compound; system; method; total spin population on the Mg atoms [electrons]; total spin population on the N atoms [electrons]; total spin population on the O atoms [electrons]; total spin population on the Ti atoms [electrons]
magnesium oxide; nitrogen–titanium defect pair (N_O–Ti_Mg), charge -1, spin 1, about C2 symmetry; r²SCAN on HSE06 geometries; 0.09; 0.03; 0.24; 1.64